DFT results

Q: What does PET-OMat-S (machine-learned potential) give for Al₄HfZrC₅ [R3m]?
A: The elastic constant C44 is 128.4 GPa.

Q: What does PET-OMat-S (machine-learned potential) give for Y₂Pt₂BiSb [R3m]?
A: The elastic constant C44 is 45.40 GPa.

Task: estimate the PBE result for K₃P [P6₃/mmc] (using the K₃As cell parameters).
Answer: elastic constant C44 4.12 GPa, Poisson's ratio (Hill average) 0.359, longitudinal speed of sound in a polycrystal 3.046 km/s, transverse speed of sound in a polycrystal 1.430 km/s and elastic Debye temperature 141.7 K

Measurements on Ag (Fm-3m) find a C44 of 44.8 GPa (single crystal, 293 K, ultrasonic), a Poisson's ratio of 0.37 (fcc, annealed), a longitudinal speed of sound of 3.6 km/s (approximate), a transverse speed of sound of 1.59 km/s (293 K, isotropic solid) and a Debye temperature of 225 K (fcc).
Task: estimate the PBE result for Ag [Fm-3m].
Answer: elastic constant C44 43.74 GPa, Poisson's ratio (Hill average) 0.359, longitudinal speed of sound in a polycrystal 3.617 km/s, transverse speed of sound in a polycrystal 1.695 km/s and elastic Debye temperature 217.6 K